At the rev-vdW-DF2 level, BC adsorbed on Rh(211) shows a shortest B–Rh bond length between adsorbate and surface of 2.05 angstrom, a shortest C–Rh bond length between adsorbate and surface of 1.87 angstrom and a boron–carbon bond length in the adsorbate of 1.48 angstrom.